DFT results

When migration of the O interstitial in W in Im-3m, cubic (under 1 bar each of H2O and H2, as if the solution stayed dilute and no compound formed) is calculated with r2SCAN + harmonic transition-state theory (remark: this method missed its lab check on diffusivities), the log₁₀[Φ/(atoms m⁻¹ s⁻¹)] at 100 °C is -24.9, the log₁₀[Φ/(atoms m⁻¹ s⁻¹)] at 400 °C is -4.8 and the log₁₀[Φ/(atoms m⁻¹ s⁻¹)] at 800 °C is 4.7. We ran PBEsol + harmonic transition-state theory on rescaled r2SCAN geometries and vibrations on migration of the Br interstitial in Ru in P63/mmc, hexagonal (in the fastest direction, within the (001) plane, under 1 bar of Br2, as if the solution stayed dilute and no compound formed) (remark: not checked against measurements; the small cell strains the interstitial, raising its energy; the small cell strains the saddle, raising its energy) and found that its log₁₀[Φ/(atoms m⁻¹ s⁻¹)] at 100 °C is -118.1, its log₁₀[Φ/(atoms m⁻¹ s⁻¹)] at 400 °C is -57.8 and its log₁₀[Φ/(atoms m⁻¹ s⁻¹)] at 800 °C is -29.8. We ran RPBE + harmonic transition-state theory on rescaled r2SCAN geometries and vibrations on F migration by the interstitial mechanism in NiAl in Pm-3m (under 1 bar each of HF and H2, as if the solution stayed dilute and no compound formed) (remark: not checked against measurements) and found that its log₁₀[Φ/(atoms m⁻¹ s⁻¹)] at 100 °C is -27.0, its log₁₀[Φ/(atoms m⁻¹ s⁻¹)] at 400 °C is -7.0 and its log₁₀[Φ/(atoms m⁻¹ s⁻¹)] at 800 °C is 2.4. When N migration by the interstitial mechanism in Ir in Fm-3m (under 1 bar of N2, as if the solution stayed dilute and no compound formed) is calculated with RPBE + harmonic transition-state theory on rescaled r2SCAN geometries and vibrations (remark: the same calculation in r2SCAN missed its lab check on diffusivities), the log₁₀[Φ/(atoms m⁻¹ s⁻¹)] at 100 °C is -52.4, the log₁₀[Φ/(atoms m⁻¹ s⁻¹)] at 400 °C is -21.0 and the log₁₀[Φ/(atoms m⁻¹ s⁻¹)] at 800 °C is -6.3. We ran PBEsol + harmonic transition-state theory on rescaled r2SCAN geometries and vibrations on migration of the Br interstitial in Rh in Fm-3m, cubic (under 1 bar of Br2, as if the solution stayed dilute and no compound formed) (remark: not checked against measurements; the small cell strains the interstitial, raising its energy; the small cell strains the saddle, raising its energy) and found that its log₁₀[Φ/(atoms m⁻¹ s⁻¹)] at 100 °C is -98.3, its log₁₀[Φ/(atoms m⁻¹ s⁻¹)] at 400 °C is -46.5 and its log₁₀[Φ/(atoms m⁻¹ s⁻¹)] at 800 °C is -22.5. We ran r2SCAN + harmonic transition-state theory on migration of the O interstitial in Mo in Im-3m, cubic (under 1 bar of O2, as if the solution stayed dilute and no compound formed) (remark: this method missed its lab check on diffusivities; in at least one functional the barrier is too small to resolve; rough, as the barrier is comparable to kT; beyond the dilute limit, so only a formal value) and found that its log₁₀[Φ/(atoms m⁻¹ s⁻¹)] at 100 °C is 19.8 and its log₁₀[Φ/(atoms m⁻¹ s⁻¹)] at 400 °C is 18.9.